Relaxed structures from a DFT study of the As vacancy at the As core of the Lomer edge dislocation in GaAs (F-43m)

They can include metastable forms and reference structures, such as a clean host or a free molecule. Learned potentials proposed many of the starting structures, and made any amorphous part.

The defect in the dipole's cell (As279Ga280, net moment 0.5 μB), relaxed in r2SCAN:
559
Lattice="19.9079 -20.1493 -2.0116 19.9108 20.1493 1.9971 0 0 16.0337" pbc="T T T"
Ga 33.187 -0.649 -0.078
Ga 19.988 -17.998 -0.02
As 22.075 -16.558 -0.017
As 18.136 -16.481 -0.028
Ga 24.445 -12.276 -0.016
Ga 16.552 -12.157 -0.005
Ga 20.454 -12.247 -0.014
Ga 12.635 -12.001 0.006
As 26.518 -10.871 -0.017
As 18.535 -10.762 -0.007
As 22.462 -10.808 -0.014
As 10.617 -10.695 0.008
As 14.64 -10.694 0
Ga 8.626 -6.687 0.004
Ga 12.596 -6.686 -0.001
Ga 16.498 -6.575 -0.005
Ga 20.367 -6.483 -0.01
Ga 24.379 -6.465 -0.014
Ga 28.471 -6.353 -0.019
Ga 32.57 -6.341 -0.023
As 10.613 -5.373 0.001
As 6.722 -5.236 0.001
As 14.502 -5.234 -0.002
As 18.352 -5.044 -0.007
As 22.311 -5.032 -0.011
As 26.348 -4.969 -0.011
As 34.675 -4.926 -0.011
As 30.517 -4.817 -0.013
Ga 9.392 -1.247 -0.003
Ga 11.825 -1.247 0
Ga 5.553 -0.828 -0.003
Ga 15.669 -0.825 -0.005
Ga 1.544 -0.743 -0.006
Ga 19.683 -0.744 -0.005
Ga 23.723 -0.699 -0.003
Ga 37.316 -0.681 -0.024
Ga 27.826 -0.63 0
As 19.602 -19.392 1.986
Ga 18.319 -15.085 1.986
Ga 22.278 -15.136 1.989
As 20.35 -13.664 1.992
As 24.362 -13.73 1.989
As 16.478 -13.537 1.995
Ga 18.534 -9.369 1.997
Ga 22.461 -9.365 1.991
Ga 26.508 -9.377 1.987
Ga 30.524 -9.377 1.983
Ga 10.615 -9.349 2.007
Ga 14.629 -9.347 2.002
As 8.607 -8.031 2.009
As 12.624 -8.029 2.004
As 16.578 -7.943 2.001
As 20.47 -7.905 1.996
As 24.464 -7.923 1.991
As 28.512 -7.852 1.986
Ga 10.606 -4.041 2.005
Ga 6.836 -3.874 2.006
Ga 14.38 -3.873 2.001
Ga 18.152 -3.632 1.997
Ga 22.119 -3.601 1.993
Ga 26.215 -3.507 1.993
Ga 34.788 -3.433 1.994
Ga 30.5 -3.282 1.983
As 8.783 -2.524 2.001
As 12.434 -2.524 2.006
As 5.118 -2.22 2.002
As 16.102 -2.218 2
As 20.034 -2.15 1.999
As 24.035 -2.12 1.999
As 36.998 -2.098 1.981
As 28.173 -1.99 2.028
As 32.798 -1.906 2.002
Ga 8.195 1.909 1.997
Ga 13.036 1.91 1.999
Ga 4.078 2.1 1.997
Ga 17.164 2.1 1.996
Ga 21.18 2.149 1.996
Ga 25.125 2.206 2.01
Ga 36.002 2.264 1.985
As 10.618 3.114 1.995
As 6.259 3.472 1.995
As 14.979 3.469 1.997
As 19.084 3.587 1.997
As 23.062 3.638 1.998
As 34.217 3.833 2.007
As 26.832 3.869 2.026
Ga 8.607 7.733 1.993
Ga 12.63 7.736 1.992
Ga 16.697 7.876 1.994
Ga 20.689 7.902 1.998
Ga 24.597 7.986 2.006
Ga 28.52 8.128 2.013
As 10.618 9.262 1.991
As 14.624 9.284 1.991
As 18.678 9.346 1.995
As 22.612 9.383 2
As 26.516 9.442 2.006
Ga 24.638 13.57 2
Ga 16.741 13.713 1.994
Ga 20.764 13.671 1.994
As 18.821 15.127 1.989
As 22.784 15.102 1.995
As 30.682 4.008 2.126
Ga 28.825 2.526 2.183
Ga 32.368 2.218 2.334
Ga 33.111 0.042 3.66
Ga 34.374 5.278 3.939
Ga 19.977 -17.998 3.994
As 22.066 -16.558 3.995
As 18.111 -16.492 3.998
Ga 24.444 -12.276 3.994
Ga 16.547 -12.155 3.995
Ga 20.453 -12.246 3.998
Ga 12.634 -11.998 4.007
As 26.517 -10.871 3.991
As 18.533 -10.763 4
As 22.461 -10.808 3.996
As 10.617 -10.693 4.011
As 14.638 -10.692 4.008
Ga 8.625 -6.688 4.012
Ga 12.595 -6.688 4.008
Ga 16.497 -6.575 4.005
Ga 20.367 -6.482 4.001
Ga 24.378 -6.463 3.996
Ga 28.471 -6.34 3.987
Ga 32.559 -6.327 3.977
As 10.612 -5.374 4.01
As 6.721 -5.236 4.01
As 14.501 -5.234 4.007
As 18.35 -5.044 4.003
As 22.309 -5.029 4
As 26.343 -4.965 3.995
As 34.669 -4.921 3.973
As 30.512 -4.795 3.981
Ga 9.392 -1.251 4.007
Ga 11.823 -1.251 4.009
Ga 5.563 -0.829 4.006
Ga 15.657 -0.826 4.004
Ga 1.569 -0.742 4.003
Ga 19.656 -0.744 4.002
Ga 23.66 -0.704 4.001
Ga 37.379 -0.685 3.979
Ga 27.752 -0.492 4.009
As 7.756 0.526 4.002
As 13.467 0.524 4.006
As 3.7 0.697 4.002
As 17.528 0.695 4.003
As 21.537 0.747 4.003
As 25.52 0.805 4.006
As 35.562 0.877 3.968
As 29.508 1.115 4.038
Ga 10.618 4.644 4
Ga 6.417 4.916 4
Ga 14.819 4.915 4.001
Ga 18.87 5.011 4.001
Ga 22.842 5.051 4.003
Ga 26.684 5.258 4.007
Ga 30.564 5.508 3.967
As 8.589 6.226 3.998
As 12.647 6.226 3.997
As 16.783 6.418 4
As 20.804 6.478 4.002
As 24.677 6.608 4.007
As 28.544 6.775 4.001
As 32.543 6.815 4.006
Ga 14.629 10.781 3.994
Ga 18.67 10.796 3.998
Ga 22.604 10.778 4.003
Ga 26.515 10.793 4.007
As 16.664 12.246 3.995
As 20.667 12.246 3.999
As 24.565 12.199 4.004
As 12.622 12.305 3.992
Ga 22.977 16.516 3.999
Ga 19.004 16.561 3.991
As 21.097 18.002 3.997
As 32.764 -1.734 5.755
Ga 34.738 -3.355 5.901
Ga 30.521 -3.225 5.947
Ga 28.783 2.513 5.863
As 19.565 -19.398 5.996
Ga 18.314 -15.093 6.006
Ga 22.273 -15.137 6.001
As 20.344 -13.667 6.003
As 24.358 -13.731 5.998
As 16.494 -13.516 6.013
Ga 10.612 -9.353 6.016
Ga 18.531 -9.37 6.006
Ga 22.46 -9.365 6.002
Ga 26.507 -9.377 5.994
Ga 30.524 -9.375 5.988
Ga 14.627 -9.348 6.013
As 8.606 -8.032 6.017
As 12.621 -8.032 6.013
As 16.576 -7.944 6.011
As 20.468 -7.906 6.005
As 24.462 -7.924 6
As 28.511 -7.851 5.987
Ga 10.604 -4.044 6.015
Ga 6.835 -3.877 6.017
Ga 14.379 -3.875 6.012
Ga 18.15 -3.633 6.008
Ga 22.116 -3.602 6.008
Ga 26.208 -3.509 6.002
As 8.782 -2.526 6.011
As 12.432 -2.526 6.015
As 5.117 -2.222 6.01
As 16.1 -2.219 6.008
As 20.032 -2.15 6.006
As 24.031 -2.12 6.003
As 36.994 -2.091 5.974
As 28.164 -1.993 5.971
Ga 8.191 1.909 6.007
Ga 13.033 1.91 6.009
Ga 4.071 2.1 6.008
Ga 17.16 2.099 6.007
Ga 21.171 2.148 6.008
Ga 25.105 2.207 5.999
Ga 35.99 2.204 5.984
As 10.615 3.113 6.005
As 6.254 3.471 6.005
As 14.976 3.468 6.007
As 19.078 3.587 6.008
As 23.048 3.64 6.011
As 26.803 3.878 6.001
As 34.351 3.948 5.993
As 30.448 4.227 5.983
Ga 8.606 7.734 6.002
Ga 12.629 7.735 6.001
Ga 16.696 7.876 6.002
Ga 20.689 7.901 6.005
Ga 24.596 7.987 6.008
Ga 28.524 8.127 5.996
As 10.617 9.263 5.999
As 14.622 9.284 5.998
As 18.677 9.345 6.002
As 22.611 9.383 6.007
As 26.517 9.44 6.007
Ga 24.637 13.57 6.008
Ga 16.739 13.72 5.995
Ga 20.763 13.672 6.002
As 18.819 15.131 5.996
As 22.783 15.102 6.003
Ga 32.298 2.878 6.356
As 34.656 -4.882 7.92
As 30.521 -4.791 7.944
Ga 33.249 -0.634 7.908
Ga 19.957 -18.003 8.004
As 22.052 -16.563 8.003
As 18.079 -16.511 8.004
Ga 24.442 -12.276 8.002
Ga 20.45 -12.249 8.009
Ga 16.549 -12.148 8.023
Ga 12.625 -12.008 8.02
As 26.516 -10.872 7.998
As 18.534 -10.759 8.014
As 22.458 -10.81 8.005
As 10.614 -10.695 8.022
As 14.63 -10.698 8.016
Ga 8.625 -6.695 8.024
Ga 12.593 -6.694 8.02
Ga 16.495 -6.579 8.017
Ga 20.364 -6.486 8.012
Ga 24.377 -6.466 8.006
Ga 28.475 -6.341 7.982
Ga 32.568 -6.322 7.973
As 10.611 -5.378 8.02
As 6.722 -5.241 8.021
As 14.499 -5.238 8.017
As 18.348 -5.047 8.013
As 22.308 -5.033 8.01
As 26.345 -4.969 8.001
Ga 9.39 -1.248 8.015
Ga 11.824 -1.248 8.017
Ga 5.552 -0.829 8.013
Ga 15.667 -0.826 8.012
Ga 1.544 -0.744 8.009
Ga 19.681 -0.744 8.009
Ga 23.719 -0.7 8.005
Ga 37.328 -0.688 7.985
Ga 27.81 -0.632 7.999
As 7.749 0.525 8.01
As 13.473 0.523 8.014
As 3.682 0.695 8.011
As 17.543 0.694 8.011
As 21.573 0.746 8.01
As 25.609 0.819 8.007
As 35.437 0.832 7.983
As 29.248 1.352 8.008
Ga 10.616 4.644 8.009
Ga 6.414 4.916 8.01
Ga 14.817 4.915 8.01
Ga 18.868 5.011 8.011
Ga 22.836 5.051 8.012
Ga 26.685 5.259 7.996
Ga 34.392 5.313 8.028
Ga 30.516 5.539 8.009
As 8.586 6.225 8.007
As 12.646 6.226 8.006
As 16.781 6.418 8.008
As 20.801 6.478 8.012
As 24.674 6.607 8.01
As 28.512 6.811 8.015
As 32.527 6.809 8.005
Ga 14.627 10.783 7.998
Ga 18.67 10.796 8.004
Ga 22.604 10.777 8.011
Ga 26.516 10.79 8.012
As 16.663 12.246 7.993
As 20.667 12.246 8.006
As 24.566 12.196 8.012
As 12.621 12.309 7.991
Ga 22.977 16.512 8.01
Ga 19 16.562 8
As 21.096 18 8.002
As 31.726 1.298 8.073
As 32.822 -2.002 9.946
As 19.559 -19.403 10.007
Ga 18.298 -15.101 10.012
Ga 22.268 -15.139 10.007
As 20.334 -13.674 10.009
As 24.355 -13.732 10.005
As 16.476 -13.53 10.023
Ga 10.612 -9.362 10.034
Ga 14.62 -9.361 10.029
Ga 18.529 -9.373 10.022
Ga 22.46 -9.365 10.009
Ga 26.508 -9.377 9.999
Ga 30.527 -9.376 9.993
As 8.608 -8.039 10.03
As 12.619 -8.037 10.026
As 16.569 -7.952 10.021
As 20.466 -7.908 10.016
As 24.463 -7.925 10.008
As 28.514 -7.851 9.987
Ga 10.606 -4.043 10.021
Ga 6.836 -3.875 10.023
Ga 14.381 -3.873 10.018
Ga 18.156 -3.631 10.015
Ga 22.127 -3.598 10.012
Ga 26.217 -3.518 10.007
Ga 34.817 -3.502 9.971
Ga 30.517 -3.35 9.977
As 8.784 -2.524 10.018
As 12.434 -2.524 10.022
As 5.117 -2.222 10.017
As 16.105 -2.219 10.017
As 20.041 -2.15 10.014
As 24.05 -2.117 10.011
As 36.991 -2.108 9.989
As 28.213 -2.021 10.009
Ga 8.186 1.909 10.015
Ga 13.036 1.909 10.017
Ga 4.06 2.098 10.016
Ga 17.166 2.098 10.015
Ga 21.181 2.145 10.015
Ga 25.121 2.196 10.014
Ga 35.929 2.2 9.999
Ga 28.785 2.668 10.029
As 10.614 3.112 10.013
As 6.247 3.469 10.013
As 14.98 3.467 10.015
As 19.085 3.585 10.015
As 23.06 3.636 10.017
As 26.764 3.922 10.026
As 34.283 3.924 10.019
As 30.515 4.273 10.038
Ga 8.605 7.733 10.01
Ga 12.629 7.736 10.008
Ga 16.695 7.876 10.01
Ga 20.688 7.902 10.014
Ga 24.596 7.984 10.015
Ga 28.513 8.14 10.028
As 10.616 9.262 10.004
As 14.622 9.285 10.003
As 18.676 9.345 10.008
As 22.611 9.382 10.015
As 26.508 9.448 10.022
Ga 24.642 13.559 10.022
Ga 16.726 13.739 9.975
Ga 20.763 13.669 10.01
As 18.82 15.13 10.002
As 22.787 15.095 10.014
Ga 32.251 2.684 10.068
Ga 19.958 -18.002 12.012
As 22.054 -16.563 12.01
As 18.079 -16.514 12.012
Ga 24.444 -12.275 12.008
Ga 16.54 -12.167 12.039
Ga 20.452 -12.247 12.01
As 26.519 -10.869 12.005
As 18.526 -10.77 12.024
As 22.46 -10.809 12.01
As 10.617 -10.703 12.043
As 14.628 -10.707 12.036
Ga 8.627 -6.69 12.031
Ga 12.596 -6.689 12.026
Ga 16.497 -6.575 12.021
Ga 20.369 -6.481 12.017
Ga 24.379 -6.466 12.012
Ga 28.469 -6.366 11.998
Ga 32.577 -6.361 11.992
As 10.613 -5.375 12.026
As 6.723 -5.238 12.027
As 14.501 -5.235 12.023
As 18.352 -5.045 12.019
As 22.314 -5.029 12.016
As 26.351 -4.971 12.011
As 34.691 -4.961 11.98
As 30.521 -4.843 11.986
Ga 9.391 -1.247 12.022
Ga 11.825 -1.247 12.025
Ga 5.551 -0.828 12.021
Ga 15.671 -0.825 12.02
Ga 1.541 -0.745 12.019
Ga 19.686 -0.744 12.019
Ga 23.725 -0.702 12.019
Ga 37.322 -0.698 11.999
Ga 27.816 -0.626 12.018
Ga 33.233 -0.62 11.963
As 7.748 0.525 12.019
As 13.475 0.523 12.022
As 3.68 0.694 12.02
As 17.547 0.693 12.02
As 21.579 0.745 12.019
As 25.616 0.815 12.022
As 35.432 0.821 12.002
As 29.282 1.337 12.041
Ga 10.617 4.644 12.016
Ga 6.411 4.915 12.017
Ga 14.819 4.916 12.018
Ga 18.87 5.011 12.019
Ga 22.841 5.048 12.023
Ga 26.678 5.284 12.037
Ga 34.373 5.29 12.033
As 8.586 6.225 12.014
As 12.647 6.226 12.013
As 16.783 6.419 12.016
As 20.803 6.478 12.02
As 24.666 6.618 12.028
As 28.517 6.816 12.043
As 32.534 6.819 12.03
Ga 14.631 10.783 12.002
Ga 18.667 10.802 12.004
Ga 22.608 10.773 12.022
Ga 26.525 10.773 12.043
As 20.67 12.244 12.015
As 24.574 12.186 12.029
As 12.626 12.308 11.989
As 16.661 12.256 11.985
Ga 22.978 16.514 12.015
Ga 19.007 16.559 12.008
As 21.096 17.999 12.011
Ga 12.624 -12.022 12.056
As 31.764 1.335 12.058
Ga 30.526 5.556 12.059
As 19.565 -19.4 14.015
Ga 18.321 -15.084 14.005
Ga 22.277 -15.136 14.012
As 20.35 -13.663 14.011
As 24.362 -13.729 14.012
As 16.468 -13.551 14.04
Ga 10.615 -9.351 14.04
Ga 18.533 -9.37 14.022
Ga 22.461 -9.366 14.015
Ga 26.508 -9.38 14.011
Ga 30.526 -9.38 14.007
Ga 14.628 -9.348 14.031
As 8.607 -8.032 14.036
As 12.623 -8.03 14.031
As 16.577 -7.944 14.025
As 20.47 -7.906 14.02
As 24.464 -7.925 14.015
As 28.513 -7.857 14.009
Ga 10.607 -4.041 14.029
Ga 6.837 -3.874 14.03
Ga 14.382 -3.872 14.026
Ga 18.157 -3.631 14.023
Ga 22.128 -3.598 14.021
Ga 26.219 -3.519 14.017
Ga 34.826 -3.515 13.99
Ga 30.514 -3.359 13.994
As 8.785 -2.523 14.026
As 12.434 -2.523 14.031
As 5.117 -2.221 14.026
As 16.106 -2.218 14.025
As 20.042 -2.15 14.024
As 24.052 -2.118 14.024
As 36.991 -2.11 14.005
As 28.216 -2.025 14.018
As 32.822 -2.037 13.951
Ga 8.187 1.909 14.023
Ga 13.037 1.91 14.024
Ga 4.062 2.098 14.024
Ga 17.168 2.099 14.023
Ga 21.184 2.145 14.024
Ga 25.126 2.195 14.035
Ga 35.927 2.193 14.025
As 10.616 3.113 14.021
As 6.249 3.47 14.021
As 14.982 3.468 14.023
As 19.087 3.585 14.023
As 23.064 3.634 14.027
As 26.778 3.912 14.041
As 34.283 3.916 14.034
Ga 8.607 7.735 14.017
Ga 12.631 7.738 14.015
Ga 16.698 7.879 14.017
Ga 20.688 7.905 14.021
Ga 24.602 7.982 14.042
As 10.619 9.265 14.012
As 14.624 9.288 14.011
As 18.675 9.353 14.014
As 22.615 9.38 14.029
Ga 24.64 13.567 14.026
Ga 16.755 13.694 14.003
Ga 20.767 13.67 14.018
As 18.822 15.126 14.012
As 22.786 15.1 14.02
Ga 28.802 2.653 14.072
Ga 32.258 2.665 14.082
As 30.528 4.26 14.07
Ga 28.541 8.095 14.086
As 26.534 9.42 14.053
As 7.751 0.525 16.027
As 13.474 0.524 16.03
As 3.684 0.695 16.028
As 17.545 0.694 16.028
As 21.575 0.745 16.028
As 25.616 0.812 16.036
As 35.427 0.829 16.029
Ga 10.619 4.645 16.023
Ga 6.417 4.917 16.024
Ga 14.821 4.917 16.025
Ga 18.873 5.012 16.026
Ga 22.845 5.051 16.031
As 8.589 6.227 16.022
As 12.649 6.228 16.021
As 16.785 6.42 16.023
As 20.806 6.48 16.026
As 24.689 6.6 16.043
Ga 14.633 10.778 16.018
Ga 18.671 10.795 16.024
Ga 22.604 10.778 16.03
Ga 26.516 10.792 16.039
As 16.666 12.244 16.02
As 20.668 12.246 16.023
As 24.566 12.198 16.031
As 12.626 12.3 16.018
Ga 22.978 16.515 16.024
Ga 19.007 16.558 16.018
As 21.096 17.999 16.02
As 29.286 1.326 16.079
As 31.765 1.321 16.082
Ga 34.365 5.248 16.068
Ga 26.704 5.254 16.069
As 28.588 6.732 16.091
As 32.532 6.784 16.057
Ga 30.593 5.407 16.177
